Simulation summary

According to r2SCAN meta-GGA, vacancy-mediated migration of Sc in CW2 [P-31m, trigonal] (substituting for W, as a complex with a vacant W site) (remark: not checked against measurements) has a binding energy of the solute–vacancy pair (positive values mean binding) of 0.09 eV.
At the PBEsol on r2SCAN geometries level, vacancy-mediated migration of Cr in B2Zr [P6/mmm, hexagonal] (substituting for Zr, as a complex with a vacant Zr site) (remark: not checked against measurements; may not be converged with the cell's size) shows a binding energy of the solute–vacancy pair (positive values mean binding) of 0.41 eV.
According to r2SCAN meta-GGA, vacancy-mediated migration of Be in Mo3Si [Pm-3n, cubic] (substituting for Mo, as a complex with a vacant Mo site) (remark: not checked against measurements) has a binding energy of the solute–vacancy pair (positive values mean binding) of 0.06 eV.
According to optB86b-vdW on r2SCAN geometries, vacancy-mediated migration of Na in C2SiTi3 [P63/mmc, hexagonal] (substituting for Si, as a complex with a vacant Si site) (remark: not checked against measurements) has a binding energy of the solute–vacancy pair (positive values mean binding) of -0.06 eV.
At the PBEsol on r2SCAN geometries level, vacancy-mediated migration of Cd in SiTi [Pnma, orthorhombic] (substituting for Si, with an Si vacancy partner, cell setting b < c < a) (remark: not checked against measurements) shows a binding energy of the solute–vacancy pair (positive values mean binding) of 0.14 eV.
According to PBEsol on r2SCAN geometries, vacancy-mediated migration of Sb in AlNi [Pm-3m, cubic] (substituting for Al, as a complex with a vacant Al site) (remark: not checked against measurements; in the lowest pair an atom of Ni has filled the Al vacancy and left its own site empty) has a binding energy of the solute–vacancy pair (positive values mean binding) of 0.66 eV.
According to optB86b-vdW on r2SCAN geometries, vacancy-mediated migration of Ti in Al3Ru2 [I4/mmm, tetragonal] (substituting for Al, as a complex with a vacant Al site) (remark: not checked against measurements; a lower, disordered structure isn't counted) has a binding energy of the solute–vacancy pair (positive values mean binding) of -0.02 eV.
At the optB86b-vdW on r2SCAN geometries level, Ti migration by the vacancy mechanism in IrO2 [P42/mnm] (on Ir's site, paired with a vacancy of Ir) (remark: not checked against measurements) shows a binding energy of the solute–vacancy pair (positive values mean binding) of 0.27 eV.